RPBE//r²SCAN+rVV10 run on Si(111) surface with each topmost Si atom bonded to one H atom, etch step (*Si)3Si• + CH3F(g) → (*Si)3SiF + CH3(g) (the dangling bond taking F from CH3F), A_cell = 1.15 nm² (remark: not checked against measurements) finished: ΔE_ads prior to reaction (< 0 when bound) = 0.11 eV, relative energy of the separated products (separated reactants = 0) = -0.76 eV, energy of reaction from infinitely separated reactants to surface-bound products prior to desorption = -0.72 eV, desorption energy of the gas-phase product = -0.04 eV
HSE06-D3(BJ)//r²SCAN+rVV10 run on Si(001)-2×1 with H background coverage around the reaction site and one Ga atom just beneath that site, reaction SiH2Cl2(g) → SiH2Cl* + Cl* (dissociative adsorption) at the two atoms of one dimer (bare Si and bare Si), in-plane supercell area 2.36 nm² (remark: not checked against measurements) finished: adsorption energy of the reactant before it reacts (negative values mean binding) = -0.54 eV, overall reaction energy, from the separated reactants to the product = -1.76 eV
ωB97M-V//r²SCAN+rVV10 with a CCSD(T) cluster correction run on (100)-(2×1) Si0.5Ge0.5 with one H on each dimer atom, etch step (*Ge)GeF3 + HF(g) → *GeH + GeF4(g) (HF breaking the last Ge-Ge back bond; once the site has reacted with 2 HF), 1.22 nm² slab cell (remark: not checked against measurements; one random arrangement of the alloy) finished: ΔE_ads before reaction (negative if bound) = -0.36 eV, ΔEr from isolated reactants to desorbed products = 0.32 eV, energy change from the separated reactants to the products as adsorbed, desorption not included = 0.00 eV, product desorption energy = 0.32 eV
ωB97M-V//r²SCAN+rVV10 run on OH-terminated a-SiO2, 4.1 OH/nm², etch step (*O)2SiF2 + HF(g) → (*O)SiF3 + *OH (HF breaking the Si-O back bond, with a neighbouring group of the surface as the proton's relay; once the site has reacted with 1 HF), one Si at the site coordinated before the step to F at 1.57 and 1.57 Å and O at 1.61 and 1.61 Å, 1.45 nm² simulation cell (remark: not checked against measurements; one patch of a glass that a learned potential made; one site of one small amorphous model; the surface is metastable, as it has a lower form) finished: ΔE_ads before reaction (negative if bound) = -0.73 eV, reaction energy ΔEr from the isolated reactants to the product = -0.58 eV
r²SCAN+rVV10 run on otherwise H-covered Si0.25Ge0.75(001)-2×1, strained to the lattice of Si (−3.0%), reaction SiHCl3(g) → SiHCl2* + Cl* (dissociative adsorption) at the two atoms of one dimer (bare Si and bare Si), 2.36 nm² cell (remark: not checked against measurements; one random arrangement of the alloy) finished: adsorption energy of the reactant before it reacts (negative values mean binding) = -0.40 eV, overall reaction energy, from the separated reactants to the product = -2.42 eV
rev-vdW-DF2//r²SCAN+rVV10 run on Ge(111) surface covered with adsorbed bromine, reaction H(g) + Br* → HBr(g) (abstraction by a radical) at a surface Ge atom, in-plane supercell area 1.25 nm² (remark: not checked against measurements) finished: adsorption energy of the reactant before it reacts (negative values mean binding) = -0.08 eV, reaction energy after desorption of the gaseous product, relative to the separated reactants = -0.99 eV, E_rxn with the gaseous product still adsorbed, relative to the separated reactants = -1.35 eV, desorption energy of the gaseous product = 0.36 eV
RPBE//r²SCAN+rVV10 run on pristine α-MoO3(010), ligand transfer O* + SiF4 → O-SiF3* + F*, which hands F to a top Mo atom (originally bonded to 6 O), 1.29 nm² slab cell (remark: not checked against measurements; the slab may be too thin) finished: ΔE_ads before reaction (negative if bound) = 0.30 eV, reaction energy ΔEr from the isolated reactants to the product = 1.52 eV
RPBE//r²SCAN+rVV10 run on a-InGaZnO4 surface with an areal OH density of 6.9 × 10¹⁴ cm⁻², reaction O-H* + AlMe2(OiPr) → O-AlMe(OiPr)* + CH4 (first ligand exchange), A_cell = 1.16 nm² (remark: not checked against measurements; includes a rearrangement of the surface; one patch of a glass that a learned potential made) finished: ΔE_ads of the pre-reaction complex (negative when bound) = -1.24 eV
rev-vdW-DF2//r²SCAN+rVV10 run on hydroxylated alpha-Al2O3 (0001) surface with 15.3 bridging OH groups per square nanometre, reaction O-H* + AlMe2(OiPr) → O-AlMe(OiPr)* + CH4 (first ligand exchange), in-plane supercell area 1.37 nm² (remark: not checked against measurements) finished: adsorption energy of the reactant before it reacts (negative values mean binding) = -1.99 eV, reaction energy after desorption of the gaseous product, relative to the separated reactants = -2.43 eV, E_rxn at the most stable site found (separated products vs. separated reactants) = -2.82 eV, E_rxn with the gaseous product still adsorbed, relative to the separated reactants = -2.59 eV, desorption energy of the gaseous product = 0.16 eV
HSE06-D3(BJ)//r²SCAN+rVV10 run on adsorbate-free anatase TiO2(101), etch step *Ti + *OH + HCl(g) → *Ti-Cl + H2O(g) (HCl turning OH into H2O; once the site has reacted with 1 HCl), 1.16 nm² slab cell (remark: not checked against measurements) finished: ΔE_ads before reaction (negative if bound) = -0.73 eV, ΔEr from isolated reactants to desorbed products = -0.06 eV, energy change from the separated reactants to the products as adsorbed, desorption not included = -0.74 eV, product desorption energy = 0.69 eV
r²SCAN+rVV10 run on hydroxylated monoclinic HfO2(-111) with 2.3 terminal and 2.3 bridging OH/nm², reaction OH* + EtSH → SEt* + H2O (surface group's replacement), in-plane supercell area 1.31 nm² (remark: not checked against measurements) finished: adsorption energy of the reactant before it reacts (negative values mean binding) = -1.12 eV, reaction energy after desorption of the gaseous product, relative to the separated reactants = 0.08 eV, E_rxn at the most stable site found (separated products vs. separated reactants) = -0.15 eV, E_rxn with the gaseous product still adsorbed, relative to the separated reactants = -1.04 eV, desorption energy of the gaseous product = 1.13 eV
ωB97M-V//r²SCAN+rVV10 with a CCSD(T) cluster correction run on vicinal 4H-SiC(000-1) surface with bilayer steps and H termination, reaction SiHCl(g) + H* → SiH2Cl* (insertion in a surface bond) at a surface Si atom at a step's edge, in-plane supercell area 2.62 nm² (remark: not checked against measurements) finished: adsorption energy of the reactant before it reacts (negative values mean binding) = -0.75 eV, overall reaction energy, from the separated reactants to the product = -2.00 eV
r²SCAN+rVV10 run on β-phase Si3N4 (0001) surface functionalized with OH at 6.0 groups/nm² and NH at 6.0 groups/nm², etch step (*N)2(*NH)SiF + HF(g) → (*N)2SiF2···*NH2 (HF adding across the Si-N back bond (to *NH)), A_cell = 1.50 nm² (remark: not checked against measurements; the surface is metastable, as it has a lower form) finished: ΔE_ads prior to reaction (< 0 when bound) = -0.48 eV, energy of the product state with respect to the non-interacting reactants = 0.24 eV
rev-vdW-DF2//r²SCAN+rVV10 run on clean β2(2×4)-reconstructed GaAs(001), reaction Al(CH3)3(g) → Al(CH3)2* + CH3* (dissociative adsorption; Al(CH3)2 goes to the As atom and CH3 to the Ga atom) at a threefold atom at the trench's edge and the dimer atom that it bears (bare Ga and bare As), in-plane supercell area 2.55 nm² (remark: not checked against measurements) finished: adsorption energy of the reactant before it reacts (negative values mean binding) = -0.87 eV, overall reaction energy, from the separated reactants to the product = -0.94 eV